Simulation summary

Formula & Space group & System & Functional & Calculated smallest direct gap [eV] \\
\hline
Li$_2$InGaSe$_4$ & No. 82 & +1% uniaxial strain along [001] & HSE06 & 2.849 \\
zinc silicon nitride & No. 156 & at 3 GPa & LDA & 0.963 \\